Calculated properties

formula  space group  theory  result
Na4PdGeO6  C2  DFT (r2SCAN)  average Bader charge of Na 0.86 e; average Bader charge of Pd 1.39 e; average Bader charge of Ge 2.43 e; average Bader charge of O -1.21 e
rhombohedral RbKSc2Br8  R-3  r²SCAN+rVV10  size of the K NMR quadrupolar coupling CQ 0.261 MHz; highest K NQR frequency 0.130 MHz; Sc-site Vzz 0.28 ×10²¹ V/m²; electric field gradient asymmetry η at the scandium nucleus 0.00; size of the Sc NMR quadrupolar coupling CQ 1.51 MHz; highest Sc NQR frequency 0.323 MHz
orthorhombic Y6SnS4  Cmcm  DFT (r2SCAN)  Drude plasma frequency 2.22 eV; Fermi velocity vF (rms) 3.47 ×10⁵ m/s; bulk resistivity × electron mean free path 38.7 ×10⁻¹⁶ Ω m²; minimum plasma frequency 1.74 eV; largest principal value of ωp 2.46 eV; resistivity–mean free path product along the best axis 30.1 ×10⁻¹⁶ Ω m²
tetragonal Mg2Rh2PdZn5  P4/mbm  DFT (r2SCAN)  partial DOS of Rh 4d states at EF per eV and Rh atom 0.44; partial DOS of Pd 4d states at EF per eV and Pd atom 0.20; partial DOS of Zn 3d states at EF per eV and Zn atom 0.009
orthorhombic MgZrMo3O12  Pna21  DFT (r2SCAN)  size of the Zr NMR quadrupolar coupling CQ 6.32 MHz; highest Zr NQR frequency 1.83 MHz
monoclinic CsAgOsCl6  C2  r²SCAN+rVV10  Cs-site Vzz -5.84 ×10²¹ V/m²; electric field gradient asymmetry η at the cesium nucleus 0.64; size of the Cs NMR quadrupolar coupling CQ 0.484 MHz; highest Cs NQR frequency 0.099 MHz; Ag-site Vzz -4.91 ×10²¹ V/m²; electric field gradient asymmetry η at the silver nucleus 0.14
monoclinic CsTlCuCl4  P21/m  r²SCAN+rVV10  formation enthalpy -1.37 eV atom⁻¹
K3Li3MgBr8  R-3m  r²SCAN+rVV10  atomic volume 27.8 Å3/atom
hexagonal W3MoSe4S4  P-6m2  r²SCAN+rVV10  minimum Mo–S interatomic distance 2.42 Å; minimum W–S interatomic distance 2.42 Å; minimum W–Se interatomic distance 2.52 Å
monoclinic C8H9NO2  P21/c  r²SCAN+rVV10  N-site Vzz -9.97 ×10²¹ V/m²; electric field gradient asymmetry η at the nitrogen nucleus 0.86; size of the N NMR quadrupolar coupling CQ 4.93 MHz; highest N NQR frequency 4.76 MHz
tetragonal Y3MgIn2  P4/mmm  DFT (r2SCAN)  elastic tensor component C11 72.9 GPa; elastic tensor component C12 46.7 GPa; elastic tensor component C13 48.9 GPa; elastic tensor component C33 74.3 GPa; elastic tensor component C44 52.9 GPa; elastic tensor component C66 54.2 GPa
rhombohedral K3Cu(CN)4  R3c  DFT (r2SCAN)  minimum C–N interatomic distance 1.17 Å; minimum Cu–C interatomic distance 1.93 Å; minimum K–N interatomic distance 2.80 Å
monoclinic Na2Ag2US4  C2/m  DFT (r2SCAN)  atomic volume 22.4 Å3/atom
SrAg3Au8  R3m  DFT (r2SCAN)  imaginary part of the dielectric constant due to interband transitions at 3 eV 7.7; imaginary part of the dielectric constant due to interband transitions at 5 eV 4.2
cubic MgZr6In  Pm-3  DFT (r2SCAN)  CIELAB lightness L* 84; a* (CIELAB colour) 0.00; CIE 1976 b* coordinate 0.00; CIELAB chroma C* 0.00
trigonal CsSrIrCl6  P312  r²SCAN+rVV10  calculated energy gap 2.60 eV